First-principles data

According to DFT (PBEsol), interstitial C at the asymmetric 40.5° grain boundary (5 -14 3)/(-5 -13 6) (Σ23) in bcc Mo (site ranked 34 of 82 from the most stable by a learned potential, 0.66 solute atoms per nm²) (remark: not checked against measurements) has a ΔE_seg (reference: solute at its most stable site in bulk Mo, negative = favourable) of -1.46 eV.